Computed values

NaCuBrI (space group P3m1)
functional: PET-OMat-S (machine-learned potential)
C11: 34.68 GPa
C12: 21.15 GPa
C13: 15.08 GPa
C33: 35.34 GPa
C44: -1.32 GPa

lanthanum fluoride LaF3 (space group P6_3/m)
functional: HSE06
calculated direct gap E_g,dir: 9.964 eV
measured: LaF3 (P-3c1): band gap = 9.7 eV

lithium niobate-type MgTiO3, (0001) plane strained biaxially by -1%
functional: DD-RSH-CAM
calculated bandgap energy: 6.66 eV
measured: unstrained MgTiO3 (R-3): band gap = 3.7 eV (298 K)

Ir-Co-Ni compound Ir3Co4Ni (space group P4mm)
functional: r2SCAN
remark: doubtful
volume per atom: 12.4 Å3/atom